First-principles data

crystal & symmetry & theory & result \\
\hline
AgInSn$_{2}$ & P$\bar{6}$m2, no. 187 & r2SCAN & theoretical density 7.344 g/cm³; avg. NN distance r$_{NN}$ 2.885 Å; lattice constant a 4.515 Å; lattice parameter c 11.79 Å; ⟨d⟩ from the Ag site to its 8 NNs 2.889 Å \\
ordered PbZnSe$_{0.5}$S$_{0.5}$Te & P3m1, no. 156 & PBEsol & theoretical density 5.898 g/cm³; avg. NN distance r$_{NN}$ 2.572 Å; lattice constant a 4.328 Å; lattice parameter c 15.82 Å; ⟨d⟩ from the Pb site to its 4 NNs 2.952 Å \\